First-principles data

formula & space group & theory & remark & energy relative to the Pmmm structure [meV/atom] \\
\hline
CsPbI2Br & P4/mmm & DFT-LDA & doubtful & 5.74 \\
beta1-Cu₃Al & Fm3̄m, cubic & WC & doubtful: it includes the strain energy of another functional's geometry & -29.02 \\